At the GAM level, SnPd2Ni2Ag (space group #44) (remark: doubtful: the cell and its end members may not have kept one structure) shows an E_mix (ref. AgNi4Sn and AgPd4Sn, both F-43m) of 16.31 meV per atom.